Calculated properties

ZrCl4 + GeH2 → Zr(GeH2Cl)Cl3 (insertion, gas phase) was studied in r2SCAN-D4//ωB97X-D3(BJ) (remark: the same calculation in ωB97M-V missed its lab check on transition metals' reaction enthalpies; the bond is only partly broken in the product), where its reaction enthalpy at 298 K equals -104.2 kJ/mol.

Within PW6B95-D3(BJ)//ωB97X-D3(BJ), Ir(NH2)F5 + NH3 → Ir(NH2)2F4 + HF (gas-phase protonolysis) (remark: the same calculation in ωB97M-V missed its lab check on transition metals' reaction enthalpies; strong spin-orbit coupling is left out) is found to have a reaction enthalpy at 298 K of -76.4 kJ/mol.

the gas-phase oxidative addition TaHCp2 + N2H4 → TaH(NH2)2Cp2 was studied in r2SCAN-D4//ωB97X-D3(BJ) (remark: the same calculation in ωB97M-V missed its lab check on transition metals' reaction enthalpies; strong spin-orbit coupling is left out), where its reaction enthalpy at 298 K equals -265.6 kJ/mol.

Within ωB97M-V//ωB97X-D3(BJ), SnCl2I2 + HI → SnClI3 + HCl (gas-phase protonolysis) is found to have a reaction enthalpy at 298 K of -19.8 kJ/mol, a Gibbs energy of reaction at 100 °C and 1 bar of -16.2 kJ/mol, a Gibbs energy of reaction at 200 °C and 1 bar of -15.0 kJ/mol, a Gibbs energy of reaction at 300 °C and 1 bar of -13.7 kJ/mol and a Gibbs energy of reaction at 400 °C and 1 bar of -12.3 kJ/mol.

the protolytic ligand substitution of VCl4(g) with HN(CH3)2(g) that produces V(N(CH3)2)Cl3(g) and releases HCl(g) was studied in PBE0-D3(BJ)//ωB97X-D3(BJ) (remark: the same calculation in ωB97M-V missed its lab check on transition metals' reaction enthalpies), where its reaction enthalpy at 298 K equals -16.1 kJ/mol.

the gas-phase abstraction from the niobium complex Nb(N(CH3)2)5 by CH3, yielding Nb(CH3NCH2)(N(CH3)2)4 and CH4 was studied in PW6B95-D3(BJ)//ωB97X-D3(BJ) (remark: the same calculation in ωB97M-V missed its lab check on transition metals' reaction enthalpies), where its reaction enthalpy at 298 K equals -118.8 kJ/mol.

Within PBE0-D3(BJ)//ωB97X-D3(BJ), MoCl3I + HI → MoCl2I2 + HCl (gas-phase protonolysis) (remark: the same calculation in ωB97M-V missed its lab check on transition metals' reaction enthalpies) is found to have a reaction enthalpy at 298 K of -10.4 kJ/mol.

the gas-phase protolysis Co(Me-amd)2 + HCOOH → Co(Me-amd)(HCOO) + HMe-amd (HMe-amd: N,N'-dimethylacetamidine, Me-amd: N,N'-dimethylacetamidinate) was studied in ωB97M-V//ωB97X-D3(BJ) (remark: this method missed its lab check on transition metals' reaction enthalpies), where its reaction enthalpy at 298 K equals -28.8 kJ/mol, its Gibbs energy of reaction at 100 °C and 1 bar equals -36.0 kJ/mol, its Gibbs energy of reaction at 200 °C and 1 bar equals -38.5 kJ/mol, its Gibbs energy of reaction at 300 °C and 1 bar equals -41.2 kJ/mol and its Gibbs energy of reaction at 400 °C and 1 bar equals -43.9 kJ/mol.

Within ωB97M-V//ωB97X-D3(BJ), the gas-phase reaction Mo(CO)5 + Si(OH)(CH3)(OSiH3)2 → MoH(OSi(CH3)(OSiH3)2)(CO)5 (second reactant: a molecular model of a silanol beside a methyl; surface modeled: a low-k organosilicate) (remark: not checked against measurements; the path may end in a higher isomer of the product) is found to have a reaction enthalpy at 298 K of -33.4 kJ/mol, a Gibbs energy of reaction at 100 °C and 1 bar of 38.9 kJ/mol, a Gibbs energy of reaction at 200 °C and 1 bar of 59.2 kJ/mol, a Gibbs energy of reaction at 300 °C and 1 bar of 79.4 kJ/mol and a Gibbs energy of reaction at 400 °C and 1 bar of 99.6 kJ/mol.

the gas-phase oxidative addition Ru(acac)2(CO) + CH3OH → RuH(CH3O)(acac)2(CO) (acac: acetylacetonate) was studied in PW6B95-D3(BJ)//ωB97X-D3(BJ) (remark: the same calculation in ωB97M-V missed its lab check on transition metals' reaction enthalpies; a species has a lower, rearranged form), where its reaction enthalpy at 298 K equals 102.9 kJ/mol.

Within CCSD(T)//ωB97X-D3(BJ), the gas-phase oxidative addition of CH4 to RuCl2(CO)2 to form RuH(CH3)Cl2(CO)2 (remark: the same calculation in ωB97M-V missed its lab check on transition metals' reaction enthalpies; a species has a lower, rearranged form) is found to have a reaction enthalpy at 298 K of 61.3 kJ/mol.

the gas-phase protolysis Ta(OH)2F3 + H2O → Ta(OH)3F2 + HF was studied in PW6B95-D3(BJ)//ωB97X-D3(BJ) (remark: the same calculation in ωB97M-V missed its lab check on transition metals' reaction enthalpies), where its reaction enthalpy at 298 K equals 36.6 kJ/mol.

the bimolecular gas-phase abstraction step GeH3 + NbF5 → GeH3F + NbF4 was studied in CCSD(T)//ωB97X-D3(BJ) (remark: the same calculation in ωB97M-V missed its lab check on transition metals' reaction enthalpies), where its reaction enthalpy at 298 K equals -14.8 kJ/mol.

Within ωB97M-V//ωB97X-D3(BJ), Sn(CH3)4 + HCl → Sn(CH3)3Cl + CH4 (gas-phase protonolysis) is found to have a reaction enthalpy at 298 K of -129.8 kJ/mol, a Gibbs energy of reaction at 100 °C and 1 bar of -131.0 kJ/mol, a Gibbs energy of reaction at 200 °C and 1 bar of -131.1 kJ/mol, a Gibbs energy of reaction at 300 °C and 1 bar of -130.9 kJ/mol and a Gibbs energy of reaction at 400 °C and 1 bar of -130.6 kJ/mol.

Within PW6B95-D3(BJ)//ωB97X-D3(BJ), the gas-phase ligand exchange Ti(CH3)Cl3 + SiH3N(CH3)2 → Ti(N(CH3)2)(CH3)Cl2 + SiH3Cl (remark: not checked against measurements) is found to have a reaction enthalpy at 298 K of 7.2 kJ/mol.

the gas-phase reaction MoO2Br2 + Si(OOH)(OSiH3)3 → MoO(OOSi(OSiH3)3)(OH)Br2 (second reactant: a molecular model of a hydroperoxide; surface modeled: silica) was studied in PBE0-D3(BJ)//ωB97X-D3(BJ) (remark: not checked against measurements; the new group bends back onto the metal, which a surface may not allow), where its reaction enthalpy at 298 K equals -19.0 kJ/mol.

Within ωB97M-V//ωB97X-D3(BJ), In(CH3O)2Cl + CH3OH → In(CH3O)3 + HCl (gas-phase protonolysis) is found to have a reaction enthalpy at 298 K of 93.0 kJ/mol, a Gibbs energy of reaction at 100 °C and 1 bar of 101.6 kJ/mol, a Gibbs energy of reaction at 200 °C and 1 bar of 104.3 kJ/mol, a Gibbs energy of reaction at 300 °C and 1 bar of 107.0 kJ/mol and a Gibbs energy of reaction at 400 °C and 1 bar of 109.7 kJ/mol.

gas-phase ligand exchange between MoBr4 and AlI3 to form MoBr3I and AlBrI2 was studied in ωB97M-V//ωB97X-D3(BJ) (remark: not checked against measurements), where its reaction enthalpy at 298 K equals -8.8 kJ/mol, its Gibbs energy of reaction at 100 °C and 1 bar equals -16.1 kJ/mol, its Gibbs energy of reaction at 200 °C and 1 bar equals -18.1 kJ/mol, its Gibbs energy of reaction at 300 °C and 1 bar equals -20.1 kJ/mol and its Gibbs energy of reaction at 400 °C and 1 bar equals -22.1 kJ/mol.

the bimolecular gas-phase abstraction step NH2 + Al(C2H5)3 → NH3 + Al(C2H4)(C2H5)2 was studied in CCSD(T)//ωB97X-D3(BJ), where its reaction enthalpy at 298 K equals -84.4 kJ/mol.

Cu(acac)2 + Cl → Cu(CH3C(O)CHC(CH2)O)(acac) + HCl in the gas phase (acac: acetylacetonate) was studied in PW6B95-D3(BJ)//ωB97X-D3(BJ) (remark: the same calculation in ωB97M-V missed its lab check on transition metals' reaction enthalpies), where its reaction enthalpy at 298 K equals -40.6 kJ/mol.

Within PBE0-D3(BJ)//ωB97X-D3(BJ), gas-phase ligand exchange between MoH2Cl2 and BH3 to form MoH3Cl and BH2Cl (remark: not checked against measurements) is found to have a reaction enthalpy at 298 K of 49.6 kJ/mol.

the gas-phase protolysis Ti(N(CH3)2)3Cp + N2H4 → Ti(N(CH3)2)3(NH2NH) + CpH was studied in PW6B95-D3(BJ)//ωB97X-D3(BJ) (remark: the same calculation in ωB97M-V missed its lab check on transition metals' reaction enthalpies), where its reaction enthalpy at 298 K equals 53.8 kJ/mol.

Within ωB97M-V//ωB97X-D3(BJ), Ta(CH3)3Cl2 + GeH2 → Ta(GeH2Cl)(CH3)3Cl (insertion, gas phase) (remark: this method missed its lab check on transition metals' reaction enthalpies; the bond is only partly broken in the product) is found to have a reaction enthalpy at 298 K of -100.8 kJ/mol, a Gibbs energy of reaction at 100 °C and 1 bar of -31.9 kJ/mol, a Gibbs energy of reaction at 200 °C and 1 bar of -14.3 kJ/mol, a Gibbs energy of reaction at 300 °C and 1 bar of 3.1 kJ/mol and a Gibbs energy of reaction at 400 °C and 1 bar of 20.2 kJ/mol.

Within PW6B95-D3(BJ)//ωB97X-D3(BJ), the gas-phase reaction Ru(dmbd)(CO)2 + C6H5OH → RuH(OC6H5)(dmbd)(CO)2 (second reactant: a molecular model of a phenolic hydroxyl; surface modeled: an oxidised carbon mask, or a resist; dmbd: 2,3-dimethylbutadiene) (remark: not checked against measurements) is found to have a reaction enthalpy at 298 K of -25.2 kJ/mol.

the gas-phase Cl/N(CH3)2 exchange between RhCl3 and Al(N(CH3)2)3 yielding Rh(N(CH3)2)Cl2 and Al(N(CH3)2)2Cl was studied in PW6B95-D3(BJ)//ωB97X-D3(BJ) (remark: not checked against measurements; a ground state's spin is unsure), where its reaction enthalpy at 298 K equals -126.9 kJ/mol.

GeH4 + H2O2 → GeH3OOH + H2 (gas-phase protonolysis) was studied in PBE0-D3(BJ)//ωB97X-D3(BJ), where its reaction enthalpy at 298 K equals -5.6 kJ/mol.

Within CCSD(T)//ωB97X-D3(BJ), InH(CH3)2 + H2 → InH2(CH3) + CH4 (gas-phase protonolysis) is found to have a reaction enthalpy at 298 K of -32.0 kJ/mol.

the gas-phase protolysis MgCp2 + HCOOH → Mg(HCOO)Cp + CpH was studied in PBE0-D3(BJ)//ωB97X-D3(BJ), where its reaction enthalpy at 298 K equals -57.5 kJ/mol.

Within PW6B95-D3(BJ)//ωB97X-D3(BJ), the gas-phase oxidative addition Rh(hfac)(CO)2 + CH4 → RhH(hfac)(CH3)(CO)2 (hfac: hexafluoroacetylacetonate) (remark: the same calculation in ωB97M-V missed its lab check on transition metals' reaction enthalpies) is found to have a reaction enthalpy at 298 K of 114.4 kJ/mol.

Within r2SCAN-D4//ωB97X-D3(BJ), the gas-phase reaction CoCp2 + SiCl(OSiH3)3 → CoCpCl + Si(OSiH3)3(cyclo[CHCHCHCHCH]) (second reactant: a molecular model of a chloride; surface modeled: silica) (remark: not checked against measurements) is found to have a reaction enthalpy at 298 K of 110.9 kJ/mol.

Within PW6B95-D3(BJ)//ωB97X-D3(BJ), the gas-phase protolysis Nb(OH)2Cl3 + H2O → Nb(OH)3Cl2 + HCl (remark: the same calculation in ωB97M-V missed its lab check on transition metals' reaction enthalpies) is found to have a reaction enthalpy at 298 K of 7.3 kJ/mol.

Within PW6B95-D3(BJ)//ωB97X-D3(BJ), gas-phase ligand exchange between CrO2Cl2 and AlI3 to form CrO2ClI and AlClI2 (remark: not checked against measurements) is found to have a reaction enthalpy at 298 K of -23.0 kJ/mol.